DFT results

When NdPa4O10 [R-3m] is calculated with r2SCAN, the energy of formation is -3.9 eV/atom. When As2 Ge1 O7 [P21, #4] is calculated with r2SCAN, the energy of formation is -1.4 eV/atom. When Hg2 Nb3 O14 Tl3 [R-3m, #166] is calculated with r2SCAN, the energy of formation is -1.7 eV/atom. When As3 Ba3 Bi1 [P213, #198] is calculated with r2SCAN+rVV10, the energy of formation is -1.1 eV/atom.